| Formula | Symmetry | Functional | Calculated band gap [eV] |
|---|---|---|---|
| hexagonal Tl3Ta2O6 | P63/mcm | r²SCAN+rVV10 | 0.00 |
| cubic CaTe2 | Pa-3 | hybrid DFT (HSE06) | 2.63 |
| triclinic TiSnF6 | P1 | DD-r²SCANH with spin-orbit coupling | 6.27 |
| cubic MoH2 | Fm-3m | DFT (r2SCAN) | 0.00 |